Computed values

cubic ScAl3 (Pm-3m, No. 221), Mo randomly substituted for Sc, defect-to-lattice-site ratio 12.0:100, corresponding to 48% of the scandium positions | PBEsol | typical Mo–Mo nearest-neighbor distance: 3.98 Å | typical d_NN(Mo→Sc): 3.84 Å | typical d_NN(Mo→Al): 2.64 Å | typical Sc–Sc nearest-neighbor distance: 3.97 Å | typical d_NN(Sc→Al): 2.80 Å | typical Al–Al nearest-neighbor distance: 2.73 Å